Computed values

1. MnTe (Cmc2$_1$), under biaxial strain of +1.2% in the (100) plane: r2SCAN ω$_{max}$(Γ) of the simulation cell 186.4 cm^-1, maximum local spin moment 4.492 μB, ΔE vs. the undeformed cell 1.646 meV/atom, mean in-plane stress (negative in compression) 0.704 GPa; vs lab value: unstrained MnTe (NiAs type, P63/mmc): ordered moment 5 μB (for Mn)
2. Rb$_3$ClI$_2$ (Immm): r²SCAN+D3(BJ)-ATM ω$_{max}$(Γ) of the simulation cell 122.1 cm^-1
3. Fr2MnI6 (Fm-3m): r2SCAN ω$_{max}$(Γ) of the simulation cell 200.9 cm^-1, maximum local spin moment 3.720 μB
4. LiMgSc$_2$Pt$_2$ (P$\bar{1}$): PET-MAD-S 1.6 (machine-learned potential) ω$_{max}$(Γ) of the simulation cell 476.9 cm^-1, enthalpy of mixing ΔH$_{mix}$ from the Cmcm end members MgScPt and LiScPt -11.19 meV/atom
5. LuNi$_2$Ge$_2$ (Fmmm): SevenNet-0 (machine-learned potential) ω$_{max}$(Γ) of the simulation cell 275.2 cm^-1
6. SrTeSO$_6$ (R3): HSE06+D3 ω$_{max}$(Γ) of the simulation cell 1239 cm^-1
7. Zr$_3$SeS$_2$H$_3$Cl$_3$ (Cm): MACE-MPA-0+D3(BJ) (machine-learned potential) ω$_{max}$(Γ) of the simulation cell 1199 cm^-1, enthalpy of mixing ΔH$_{mix}$ from the R3m end members ZrSHCl and ZrSeHCl -1.375 meV/atom
8. CsKIn$_2$Cl$_6$ (R3): PBEsol+D3 ω$_{max}$(Γ) of the simulation cell 259.2 cm^-1
9. L10 ZnPt: PET-OMat-S (machine-learned potential) ω$_{max}$(Γ) of the simulation cell 206.9 cm^-1
10. Sc$_3$CuIn$_2$ (P4/mmm): PET-OMat-S (machine-learned potential) ω$_{max}$(Γ) of the simulation cell 231.5 cm^-1
11. SrCu$_3$Ag$_2$ (Imm2): MACE-MPA-0 (machine-learned potential) ω$_{max}$(Γ) of the simulation cell 210.6 cm^-1, enthalpy of mixing ΔH$_{mix}$ from the F$\bar{4}$3m end members SrAg$_5$ and SrCu$_5$ 63.87 meV/atom
12. TiAsPO$_6$F$_2$ (P3m1): SevenNet-l3i5+D3(BJ) (machine-learned potential) ω$_{max}$(Γ) of the simulation cell 1070 cm^-1